Computed values

* HBr/Si(100) at a coverage of 6.8 HBr per nm² (starting from the clean p(2×2) buckled-dimer surface), recoil ejection of SiBr3(SiH) from the surface, kick along the outward normal to the group SiBr3(SiH) as a whole, which has 2 Si-Si bonds to the surface and whose Si lies 3.10 Å below the highest atom, 1.18 nm² cell at 0 K, one trajectory after a recoil of 7.341 eV: r²SCAN molecular dynamics SiBr3(SiH) center-of-mass kinetic energy along the surface normal at 24.99 fs 6.50 eV, SiBr3(SiH) center-of-mass kinetic energy along the surface normal at 49.19 fs 5.20 eV, SiBr3(SiH) center-of-mass kinetic energy along the surface normal at 79.99 fs 3.69 eV, SiBr3(SiH) center-of-mass kinetic energy along the surface normal at 115.19 fs 2.13 eV, SiBr3(SiH) center-of-mass kinetic energy along the surface normal at 172.39 fs 0.57 eV, SiBr3(SiH) center-of-mass kinetic energy along the surface normal at 293.39 fs 0.18 eV